1. α-Al2O3, defect pair of Si incorporated on the Al sublattice and Si incorporated on the Al sublattice, energetically preferred configuration in each charge state: r2SCAN meta-GGA (remark: the pair may not be bound; not checked against measurements) E(2+/2-) - E_VBM 5.64 eV, ∂(ε(+2/-2) − E_VBM)/∂P 40 meV/GPa, pressure dependence of the (+2/-2) level depth below E_C, d(E_C − E_T)/dP 10 meV/GPa
2. nickel silicide NiSi2 in Fm-3m, Cd diffusing by the vacancy mechanism, replacing silicon, with a silicon-site vacancy as its partner: r2SCAN meta-GGA (remark: not checked against measurements) solute–vacancy binding enthalpy at 0 K (positive when the pair is bound) -0.14 eV
3. cyclopentadienyl tris(dimethylamino)hafnium on the clean Al(111) surface, associative (non-dissociative) adsorption at 0.91 nm⁻²: r2SCAN+rVV10 (remark: this method missed its lab check) E_ads (negative for stable adsorption) -0.90 eV
4. α-cristobalite SiO2(101) surface with 4.9 single silanol groups per nm², C atom (in C7H17HfN2O2; bonded to H and 2 O) of the adsorbed product of the step O-Hf(NEtMe)3* + HCOOH → O-Hf(NEtMe)2(O2CH)* + HNEtMe (earlier: Hf(NEtMe)4 binds at O-H and loses NEtMe as HNEtMe), surface concentration Γ = 0.61 nm⁻²: r2SCAN ΔSCF on r2SCAN+rVV10 geometries (remark: not checked against measurements; the product may have lower forms; less sure, as electrons probably drifted into a level that the hole pulls down) ΔBE(C 1s) vs. C bonded to H and 2 O in HCOOH(g) -1.32 eV, carbon 1s shift, final-state (screening) part, relative to C bonded to H and 2 O in gaseous HCOOH -2.20 eV
5. NH2NH* on dmpd-precovered Ru(0001) (1.3 dmpd/nm²), 1.59 nm² cell, dmpd: 2,4-dimethylpentadienyl: RPBE//rev-vdW-DF2 (remark: the same calculation in rev-vdW-DF2 missed its lab check on clean surfaces) formation energy referenced to gas-phase NH3 and H2 1.40 eV
6. ZrO2:Pr (Pca2₁, 12.5% cation-site substitution, 3.12% of O sites vacant for charge balance), σ = 0, single SQS configuration, Zr28Pr4O62: r2SCAN+rVV10 (remark: not checked against measurements; the polar phase is strongly distorted) bulk modulus (Voigt–Reuss–Hill average) 197 GPa, Hill shear modulus, G_H 85 GPa
7. solid Mn(hfac)2(H2O)2, C2/c molecular crystal, primitive cell of 2 formula units, disorder represented by an ordered model: rev-vdW-DF2 ρ 2.030 g cm⁻³, lattice constant along the unique axis 8.003 Å
8. bcc W(110) on bcc V(110), stack order bottom → top, 9:8 coincidence-lattice match, strained by at most 0.1%, twist angle 19° between consecutive crystals' close-packed rows: r2SCAN + Landauer transport (remark: this method missed its lab check; an idealized interface; its magnetic state is unsure) mean electron reflectivity seen from the lower V 69.4 %, mean reflection coefficient for electrons arriving from the top W layer 64.4 %
9. reaction Si2Cl6* → SiCl2SiCl3* + Cl* on Ni-terminated δ-Ni2Si(100) (axes b < a < c) precovered with 3.8 CO per nm², periodic surface cell of 1.05 square nanometres: harmonic transition-state theory on optB88-vdW//rev-vdW-DF2 (remark: the same calculation in rev-vdW-DF2 missed its lab check on clean surfaces' barriers; the layer rearranges into a higher form than its reference, and a lower one may exist; DFT didn't follow the whole path; may be too fast, as any rise to the separated fragments isn't counted) base-10 logarithm of the forward reaction rate constant in s⁻¹ at 200 °C 6.9, base-10 logarithm of the forward reaction rate constant in s⁻¹ at 300 °C 7.7, base-10 logarithm of the forward reaction rate constant in s⁻¹ at 400 °C 8.3
10. gas-phase oxidative addition Rh(C2H4)(acac) + PH3 -> RhH(C2H4)(acac)(PH2) (acac = acetylacetonate), acac: acetylacetonate: PW6B95-D3(BJ)//ωB97X-D3(BJ) (remark: the same calculation in ωB97M-V missed its lab check on transition metals' reaction enthalpies; the bond is only partly broken in the product) H(products) − H(reactants) at 298 K -116.7 kJ/mol
11. SiH3(NiPr2) adsorbed on W(110), with half a layer of O in threefold hollows (2×1), coverage 0.88 per nm², intact: vdW-DF2 (remark: not checked against measurements; at best metastable, as a reacted form is lower in r2SCAN+rVV10) E_ads (negative for stable adsorption) -0.78 eV
12. monoclinic HfO2(010) with platinum(111) top and bottom electrodes, added O atom (bonded to 1 Pt at 2.00 Å and 2 Hf at 2.06 to 2.07 Å; 1.9 Å into the monoclinic HfO2(010) from the electrode's outer plane) at interstitial O (1.9 Å into the monoclinic HfO2(010) from the electrode's outer plane) in a stack: r2SCAN ΔSCF (remark: atoms' shifts narrowly missed their lab check; one small model of the interface; the oxide's binding energies are probably too high) O 1s core-electron binding energy (CEBE) from the Fermi level, with one-line calibration to experiment 529.38 eV
13. H elimination from adsorbed Si2H6 to adsorbed SiH3SiH2 on Si-terminated IrSi(011) (lattice axes b < a < c) carrying 7.6 preadsorbed Si/nm², periodic surface cell of 1.57 square nanometres: r2SCAN+rVV10//rev-vdW-DF2 (remark: not checked against measurements) ΔE_r (each adsorbed species calculated separately) -1.31 eV
14. w-AlN, defect pair of S incorporated on the N sublattice and S incorporated on the N sublattice, charge -1, spin 1/2, about Cs symmetry, nucleus: N with 4 Al at 1.85 to 1.91 Å, 3.25 Å from the atom with the most spin: HSE06 hybrid DFT principal component of A(¹⁴N) with the smallest absolute value 29.7 MHz, ¹⁴N principal hyperfine coupling constant (middle by magnitude) 29.8 MHz, A(¹⁴N) principal value (largest in magnitude) 36.4 MHz, core polarisation term of the ¹⁴N isotropic HFCC -1.51 MHz
15. MoO2I2* on Si-precovered Mo(321), 5.4 Si nm⁻², periodic surface cell of 1.11 square nanometres: rev-vdW-DF2 (remark: this method missed its lab check on clean surfaces; it may split as it lands; the clean surface was searched harder than the layer) weakening of adsorption relative to the clean surface (positive if weaker) 2.58 eV
16. gaseous BH2, name: boron dihydride: binary-encounter-Bethe (BEB) theory on G0W0 levels//ωB97X-D3(BJ) (remark: this method missed its lab check) peak total electron-impact ionisation cross-section 3.11 Å²
17. wurtzite GaN in P6_3mc, defect pair of Ca incorporated on the Ga sublattice and interstitial F, energetically preferred configuration in each charge state: DD-r2SCAN (remark: not checked against measurements) relaxation volume in charge state -1 with the Fermi level at the valence band maximum 17.8 Å3, ΔV_rel (q = -1, E_F = E_C) 11.8 Å3, dE_f/dε_∥ ((001) biaxial strain, tension positive, charge state -1, E_F = E_VBM) -362 meV/%, dE_f/dε for uniaxial stress ∥ [100] (ε > 0 in tension, q = -1, E_F = E_VBM, min. over orientations) -137 meV/%, maximum strain derivative of the defect formation energy over orientations, uniaxial tension along [100], charge state -1, Fermi level at the VBM -110 meV/%
18. As dangling bond backed by one As atom, one Ga atom and one In atom near the Al2O3 interface with the As-terminated (001) face of In0.5Ga0.5As, 1.4 Å into the In0.5Ga0.5As from interface 2, the lower As-terminated (001) face of In0.5Ga0.5As against Al2O3, total charge 0, reaction: among the atoms of As• + H2S, a step that forms As-S: r2SCAN+rVV10 (remark: one path at one site in one model; a more direct path may be much lower; a doubtful saddle; no saddle lies above both ends; not checked against measurements) back-reaction barrier, E_b,rev 0.31 eV
19. 4H-SiC, defect pair of B incorporated on the Si sublattice and Sc incorporated on the Si sublattice, 4H polytype, charge -1, spin 1/2, on the hexagonal site of Si and the quasi-cubic site of Si, about Cs symmetry, nucleus: Sc with 5 C at 2.09 to 2.81 Å, part of the defect, 2.15 Å from the atom with the most spin: r2SCAN on HSE06 geometries ∫(ρ↑ − ρ↓) dV over the atom's Voronoi cell 0.111 electrons
20. O vacancy near the interface of amorphous Al2O3 on monolayer MoS2, 3-coordinated site (all Al) in amorphous Al2O3, 3.7 Å away from interface 1: HSE06+D3(BJ) (remark: one site in one model; one charge is only metastable; includes a wider rearrangement of the stack; the defect moves or rebonds away from this site; not converged with the cell's size; a lower structure may be missing; this method missed its lab check; includes rebonding) vertical +1 → +2 transition level above the valence band maximum of monolayer MoS2 1.01 eV, relaxation energy after the vertical transition from charge +1 to +2 2.80 eV, offset ΔQ of the potential energy minima in the configuration coordinate diagram, +2/+1 11.1 amu^½ Å
21. amorphous form of Ga2O3, 108 O atoms, pristine structure from quench run 6: r2SCAN meta-GGA (remark: not checked against measurements; a learned potential made the glass) average initial-state O 1s binding energy shift of the 4 atoms coordinated by 2 Ga, relative to the average over all O atoms -0.83 eV, average initial-state O 1s binding energy shift of the 97 atoms coordinated by 3 Ga, relative to the average over all O atoms 0.01 eV, average initial-state O 1s binding energy shift of the 7 atoms coordinated by 4 Ga, relative to the average over all O atoms 0.30 eV
22. freestanding (110)-oriented film of TiO2 in the α-PbO2 structure (Pbcn, 4 cation layers thick), indexing cell 4.5 Å × 5.5 Å × 4.9 Å, H2O uptake of 2 per 35 Å² per side: r2SCAN+rVV10 (remark: not checked against measurements) surface stress f along the 4.88 Å cell axis (f > 0 for tension) -0.24 N/m, surface stress component perpendicular to the 4.88 Å axis (positive in tension) -0.02 N/m, absolute shear surface stress along the 4.88 Å lattice vector 0.00 N/m
23. solid Os(C5H4Br)(C5H5) (C5H4Br has SMILES Brc1ccc[cH-]1), molecular crystal, SG P21/m, 2 f.u./primitive cell, hypothetical packing modeled on the Ru analog: r2SCAN-D4//rev-vdW-DF2 (remark: the same calculation in rev-vdW-DF2 missed its lab check on differences between like compounds) ΔE_sub (static, no vibrations) 91.5 kJ/mol, molar sublimation enthalpy Δ_subH_m(298 K) 86.1 kJ/mol, D4 dispersion contribution to the static sublimation energy 56.5 kJ/mol
24. Ge-doped zinc-blende ZnO (2.08% of cation sites) with 2.08% compensating cation vacancies, σ = 0, single SQS configuration, Zn46GeO48: HSE06 on r2SCAN+rVV10 geometries (remark: not checked against measurements) relative energy with respect to the wurtzite phase 25.3 meV per formula unit
25. Mn_6 cluster adsorbed on Ag(111), energetically best mounded or standing shape: r2SCAN+rVV10 r_min(Mn-Mn) within the cluster 2.59 Å, shortest distance to a surface Ag atom 2.63 Å, cluster charge by Bader (QTAIM) partitioning 1.87 e, Hirshfeld net spin population N↑ − N↓ of the cluster 0.2 μB, cluster–substrate binding energy excluding the relaxation of the detached cluster (positive = bound) 8.30 eV
26. Hf0.5Zr0.5O2:Zn (Pca2₁, 3.12% cation-site substitution, 1.56% of O sites vacant for charge balance), biaxially strained (-2%) (111) film, single Zr16Hf15ZnO63 SQS, coherent polarization reversal through the tetragonal structure: r2SCAN meta-GGA (remark: the same calculation in r2SCAN+rVV10 missed its lab check; the tetragonal structure is distorted; real films switch at far lower fields) intrinsic coercive field for forward switching, from the steepest slope of the energy path 12.6 MV/cm, backward intrinsic coercive field (maximum-slope estimate from the switching path) 8.0 MV/cm
27. gas-phase adduct of TiI4 with CH3SH preceding protonolysis to Ti(CH3S)I3 and HI, S = 0: ωB97M-V//ωB97X-D3(BJ) (remark: not checked against measurements) enthalpy relative to the separated reactants at 298 K -31.9 kJ/mol
28. amorphous Ga-Zn mixed oxide with a molar Ga-to-Zn ratio of 1:1, O atom (bonded to 2 Ga and 1 Zn; 3.48 Å from the defect) at an O vacancy holding one H (charge +1; as H on metal; the missing O was bonded to 2 Ga and 1 Zn; nearest metals Ga at 1.8 Å, Ga at 2.7 Å, Zn at 3.0 Å, Zn at 3.5 Å and Ga at 3.6 Å): r2SCAN meta-GGA (remark: not checked against measurements; a learned potential made the glass; without the cell's charged background, about 0.2 eV higher per unit of positive charge; with the core hole its sign may differ) O 1s binding energy shift in the initial-state approximation, relative to the O mean in the pristine film -0.32 eV, initial-state chemical shift of the O 1s XPS binding energy from the same atom's defect-free value -0.03 eV
29. Si2Cl6* → SiCl2SiCl3* + Cl* on Si-terminated NbSi2(10-12) with 13.7 Si/nm² preadsorbed, periodic surface cell of 1.53 square nanometres: harmonic transition-state theory on r2SCAN+rVV10//rev-vdW-DF2 (remark: the same calculation in rev-vdW-DF2 missed its lab check on clean surfaces' barriers; the layer has a lower arrangement that the search missed; may be too fast, as any rise to the separated fragments isn't counted) base-10 logarithm of the forward reaction rate constant in s⁻¹ at 200 °C 9.0, base-10 logarithm of the forward reaction rate constant in s⁻¹ at 300 °C 9.5, base-10 logarithm of the forward reaction rate constant in s⁻¹ at 400 °C 9.9, log10 γ at 300 °C, γ = reaction probability per gas-surface collision -2.6
30. Si–H bond scission by HF(aq) in the Si(SiH3)3–H cluster model of Si, no added explicit waters, c(etchant) = 1 mol dm⁻³, adduct-free direct pathway: PBE0-D3(BJ)/SMD//B3LYP-D4 (remark: this method missed its lab check) maximum Gibbs energy rise from the reactants or any minimum to a later transition state at 25 °C 174.8 kJ/mol, log10 of the per-bond transition state theory rate in s⁻¹ at 25 °C in 1 M etchant -17.8
31. monoclinic HfO2 (-111) surface after fluorination (18.3 × 10¹⁴ F atoms/cm²), surface F atom (bonded to Hf; 0.5 Å below the adsorbate-free surface's top heavy atom) beside intact adsorbed HF, surface concentration Γ = 0.76 nm⁻²: PBEsol ΔSCF on r2SCAN+rVV10 geometries (remark: its lab check passed, but had no case like this; the surface is metastable, as it has a lower form; a bond of the surface opens) F 1s core-level binding energy (CLBE, from the surface's pre-adsorption vacuum level, aligned to one measured peak) 691.10 eV
32. magnesium oxide MgO in Fm-3m, defect pair of B incorporated on the Mg sublattice and F incorporated on the O sublattice, charge 0, Cs symmetry, local vibrational mode: the 2nd highest of 2, an asymmetric O-B-O stretch: RPBE at r2SCAN's lattice (remark: its lab check passed, but had no case like this) harmonic vibrational wavenumber 811 1/cm